DFT results

[GW (G0W0@r2SCAN)] PdO2F2 (P-1, No. 2): calculated band gap = 2.39 eV